With DD-PBE0 on HSE06 geometries, we obtain for a Ta interstitial defect in silicon (Si) (charge 0, spin 1/2, about C3v symmetry, nucleus: Si with 4 Si at 2.32 to 2.35 Å, 4.84 Å from the atom with the most spin) (remark: sensitive to the k-mesh; the isotropic part lacks core polarization) an A_iso(²⁹Si) of -49.6 MHz and an anisotropic ²⁹Si hyperfine constant b (A∥ = a + 2b) of -4.47 MHz.
With r2SCAN on HSE06 geometries, we obtain for an O interstitial defect in 4H-silicon carbide (4H polytype, charge +1, spin 1/2, about Cs symmetry, nucleus: Si with 1 O at 1.76 Å and 3 C at 1.83 to 1.86 Å, 2.55 Å from the atom with the most spin, mean of 2 alike) (remark: the isotropic part lacks core polarization) an A_iso(²⁹Si) of -24.7 MHz and an anisotropic ²⁹Si hyperfine constant b (A∥ = a + 2b) of -1.72 MHz.
With r2SCAN on HSE06 geometries, we obtain for P on the Si site next to a H interstitial defect in beta-silicon nitride (charge -1, spin 1/2, about C1 symmetry, nucleus: Si with 4 N at 1.72 to 1.74 Å, 2.59 Å from the atom with the most spin) (remark: this charge is never the stable one; the isotropic part lacks core polarization) an A_iso(²⁹Si) of -13.8 MHz and an anisotropic ²⁹Si hyperfine constant b (A∥ = a + 2b) of -1.73 MHz.
With HSE06 hybrid DFT, we obtain for an oxygen–silicon divacancy in alpha-quartz silica (charge -1, spin 1/2, about C1 symmetry, nucleus: Si with 4 O at 1.60 to 1.62 Å, 6.52 Å from the atom with the most spin) (remark: the isotropic part lacks core polarization) an A_iso(²⁹Si) of -1.57 MHz and an anisotropic ²⁹Si hyperfine constant b (A∥ = a + 2b) of -0.42 MHz.